formula	space group	functional	result
Ce2SeF4	No. 166	r2SCAN+U shifted to the HSE06 gap	threshold energy for direct absorption of 1 per micrometer 3.93 eV; computed absorption threshold measured from the band-gap energy 0.00 eV; threshold energy for direct absorption of 10 per micrometer 5.27 eV; coefficient of direct absorption for 589 nm light 0.00 per μm; ideal solar conversion efficiency of a 0.5 micron thick PV cell without phonon-assisted absorption 0.1 %
TlGeVCl6	No. 149	r2SCAN+U+rVV10	magnetic moment per atom 0.22 μ_B/atom
Sc6PdSi2	P-62m	r2SCAN meta-GGA	density of states at the Fermi energy 0.58 per eV per atom
potassium thallium manganese oxide K2Tl2MnO6	No. 12	r2SCAN meta-GGA	effective mass of holes in the b direction 2.5 m_e; hole effective mass at 2° from the a* axis 7.0 m_e; m* of holes at 2° from the c-axis 16 m_e
scandium iridium aluminum silicide Sc3IrAl3Si2	No. 189	r2SCAN meta-GGA	avg. Bader charge (Sc) 1.54 e; avg. Bader charge (Ir) -4.48 e; avg. Bader charge (Al) 1.67 e; avg. Bader charge (Si) -2.56 e
Sr-Au-Zn-In compound Sr2Au4Zn3In	No. 115	r2SCAN meta-GGA	unscreened plasma energy of the conduction electrons 4.99 eV; minimum unscreened ħω_p over polarizations 3.81 eV; energy of the lowest-lying plasmon 8.40 eV; plasmonic quality factor −ε1/ε2 at 633 nm 0.94; fraction of incident sunlight absorbed by an opaque specimen 26 %; VLT (10 nm film) 29 %
Rb4SeS	P4/mmm	r2SCAN+rVV10 shifted to the HSE06 gap	threshold energy for direct absorption of 1 per micrometer 3.21 eV; computed absorption threshold measured from the band-gap energy 0.38 eV; threshold energy for direct absorption of 10 per micrometer 3.76 eV; coefficient of direct absorption for 589 nm light 0.00 per μm; ideal solar conversion efficiency of a 0.5 micron thick PV cell without phonon-assisted absorption 2.6 %
nickel neptunium tin oxide NiNpSn2O8	No. 65	r2SCAN+U	E_above_hull 47 meV/atom; mass per unit volume 7.37 g/cc
Sc-Ag-In-Al compound Sc4AgInAl2	No. 166	r2SCAN meta-GGA	optical absorption per unit volume of a small spherical particle in water between 400 and 700 nm 17 μm²/μm³; optical absorption per unit volume of a small spherical particle in water between 700 and 1350 nm 4.5 μm²/μm³
BaAuZnSn2	I-4m2	r2SCAN meta-GGA	imaginary part of the interband dielectric function at 0.5 eV 33; imaginary part of the interband dielectric function at 0.75 eV 12; imaginary part of the interband dielectric function at 1 eV 8.0; imaginary part of the interband dielectric function at 1.25 eV 14; imaginary part of the interband dielectric function at 1.5 eV 17; imaginary part of the interband dielectric function at 2 eV 22
barium palladium antimonide BaPdSb2	No. 63	r2SCAN+rVV10	density of states at the Fermi energy 0.29 per eV per atom
lutetium manganese gallium silicide Lu3Mn3Ga2Si	No. 189	r2SCAN meta-GGA	11 component of the elastic stiffness tensor in Voigt notation 151 GPa; 12 component of the elastic stiffness tensor in Voigt notation 32.0 GPa; 13 component of the elastic stiffness tensor in Voigt notation 59.2 GPa; 33 component of the elastic stiffness tensor in Voigt notation 140 GPa; 44 component of the elastic stiffness tensor in Voigt notation 84.7 GPa
Ba3MgSi2	Ibam	r2SCAN meta-GGA	linear pressure coefficient of Eg -64.7 meV/GPa; computed V(dE_g/dV) 1.68 eV; computed slope of the minimum direct gap vs. ln(V/V0) 1.68 eV; bulk modulus of elasticity 25.9 GPa
Hf2ON2	P1	r2SCAN meta-GGA	energy separation between the two highest valence bands 0.08 eV
K3Cu2HP4O14	No. 2	r2SCAN meta-GGA	splitting between the top valence band and the next same-spin band 0.00 eV
Cr-Mn-Ni compound Cr2MnNi9	No. 123	r2SCAN meta-GGA	dip position in the reflection spectrum 690 nm; R_min at the reflectivity dip 53 %